We ran optB88-vdW//rev-vdW-DF2 on Ir(acac)2 adsorbed on Si-terminated IrSi(011) (axes b < a < c) (acac: acetylacetonate) (remark: the same calculation in rev-vdW-DF2 missed its lab check) and found that its formation energy referenced to solid Ir and gas-phase CH4, H2O and H2 is 8.00 eV. We ran r2SCAN molecular dynamics on the recoil ejection of HCl from the surface of α-quartz SiO2(0001) with 9.7 geminal silanols per nm², then modified (added HCl: 0.7 per nm²) (kick along the outward normal to the group HCl as a whole, which has no covalent bonds to the surface and whose Cl is outermost, 1.44 nm² cell at 0 K, one trajectory after a recoil of 0.4004 eV) and found that its max. displacement in the slab as the HCl group gets clear is 1.20 Å. We ran ωB97M-V//ωB97X-D3(BJ) on gaseous Rh(iPr-amd)(CO) (name: carbonyl(N,N'-diisopropylacetamidinato)rhodium) and found that its Rh 4d AO contribution to the excess-electron MO (optimized anion) is 44 %, its Rh 5s AO contribution to the excess-electron MO (optimized anion) is 30 %, its N 2p AO contribution to the excess-electron MO (optimized anion) is 7 %, its C 2p AO contribution to the excess-electron MO (optimized anion) is 7 % and its RMS radius of the excess-electron orbital in the relaxed anion is 1.8 Å. We ran DFT-PBEsol on the monoclinic P21/c phase of ZrO2 with 3.12% of the O atoms removed for charge compensation and 6.25% of the cations replaced by Sr, layer by layer, in adjacent cation planes normal to the b axis of the ferroelectric phase (stress-free, Zr30Sr2O62 cell) (remark: not checked against measurements) and found that its calculated VBM–CBM gap (counting any defect levels) is 3.5 eV. We ran ωB97M-V//ωB97X-D3(BJ) on the gas-phase dissociative ionization e⁻ + AlMe2(hfac) → AlMe2⁺ + hfac + 2 e⁻ (hfac: hexafluoroacetylacetonato) (remark: not checked against measurements) and found that its 0 K thermochemical limit for the reaction is 12.06 eV. When the aqueous equilibrium [Zn(H2O)6]²⁺ + C6H5O⁻ ⇌ [Zn(C6H5O)(H2O)5]⁺ + H2O (ligand, in any protonation state: phenolate) is calculated with DLPNO-CCSD(T)/CBS//B3LYP-D4 plus ωB97M-V/SMD solvation with no outer waters (remark: the same calculation in ωB97M-V/SMD missed its lab check; the method's mean absolute error on like measurements is 9.5 log units), the log K for binding at 25 °C is 8.4. When an O atom (bonded to 1 In, 1 Ga and 1 Zn at 1.88 to 2.13 Å) in InGaZnO4 (amorphous, quench rate = 270 K/ps) (defect-free, quenched sample 8) is calculated with HSE06 on r2SCAN geometries (remark: such values missed their lab check; a learned potential made the glass), the C_Q (e²qQ/h) of ¹⁷O is 4.66 MHz. We ran r2SCAN ΔSCF on r2SCAN+rVV10 geometries on a Ru atom (in C8H8O2Ru; bonded to 4 C, and to O and 3 Mo of the surface) of reacted tricarbonyl(1,3-cyclohexadiene)ruthenium (split into C8H8O2Ru (on Mo and O) and CO (on Mo)) on Mo(110) with one threefold-site O atom per two top-layer Mo atoms (2×1 periodicity) (coverage 0.89 per nm²) (remark: its lab check passed, but had no case like this; its calibration, in a metal, may not carry over; other products may be lower; less sure for a transition metal in a compound) and found that its Ru 3d5/2 core-electron binding energy (CEBE) from EF on a scale anchored to one measured line is 280.26 eV.